Simulation summary

## substitutional lanthanum on an titanium site in a-TiB2, averaged over the different sites
PBEsol on r²SCAN geometries results
remark: not checked against measurements; a learned potential made the glass
substitutional formation energy referenced to bulk La and bulk Ti: 3.48 eV

## gas-phase dissociation Rh(iPr-amd)(C2H4) → Rh(C2H4) + iPr-amd, iPr-amd: N,N'-diisopropylacetamidinato
r²SCAN-D4//ωB97X-D3(BJ) results
remark: not checked against measurements
bond dissociation energy (BDE) at 0 K: 3.24 eV

## an adatom of Pd on free-standing monolayer 1T-HfSe2
r²SCAN+rVV10 results
stable charge state at midgap Fermi level: 0.00 e

## amorphous SiO2 with OH (rearranged, 4.1 HF adsorbed per nm²), reaction HF(g) → HF(surface, split or whole), surface unit cell of 1.45 nm²
RPBE//r²SCAN+rVV10 results
remark: not checked against measurements; a rebuilt layer, which a real surface needn't reach; one patch of a glass that a learned potential made
mean energy of reaction for raising the coverage from 2.8 per nm² to this value: -0.59 eV

## a-ZrO2 on a-Al2O3, O atom (bonded to 3 Zr at 2.00 to 2.14 Å; 2.8 Å from the defect's centre; 4.2 Å into the amorphous ZrO2 from the interface) at an O vacancy (charge 0; 5.6 Å into the amorphous ZrO2 from the interface) in a stack
HSE06 ΔSCF results
remark: atoms' shifts narrowly missed their lab check; one small model of the interface
ΔE_B(O 1s) relative to the same atom in the defect-free system: -0.11 eV

## pristine (0001) facet of hexagonal-phase La2O3, Si atom (in SiH3; bonded to 3 H, and to 2 La of the surface) of reacted Si2H6 (split into SiH3 (on O) and SiH3 (on La)), surface concentration Γ = 0.83 nm⁻²
r²SCAN on r²SCAN+rVV10 geometries results
remark: other products may be lower
net Bader charge of the silicon atom in the ground state: 1.34 e

## AlN, B_{Al}-N_{i} complex, charge +2, spin 1/2, about Cs symmetry, nucleus: N with 1 B at 1.47 Å and 3 Al at 1.91 to 2.05 Å, 2.38 Å from the atom with the most spin, mean of 2 alike
DD-PBE0 on HSE06 geometries results
isotropic hyperfine parameter A_iso of ¹⁴N: 5.60 MHz
¹⁴N anisotropic hyperfine constant b (A∥ = a + 2b): 1.73 MHz
¹⁴N quadrupole coupling constant e²qQ/h: -1.49 MHz
Voronoi atomic spin population ρ: 0.029 electrons

## wurtzite GaN [P63mc], Li on Ga's site next to Mg on Ga's site, charge -1, spin 1, about Cs symmetry, nucleus: Ga with 4 N at 1.92 to 1.96 Å, 5.13 Å from the atom with the most spin
r²SCAN on HSE06 geometries results
C_Q(⁶⁹Ga): 11.3 MHz
Voronoi atomic spin population ρ: -0.005 electrons